First-principles data

indium aluminum telluride (In₂AlTe₄) [I-42m, tetragonal], Zn dopant on an In site, 1 in every 8 substituted
functional: hybrid DFT (HSE06)
density of states within about 0.4 eV of the Fermi energy: 0.279 states/eV per atom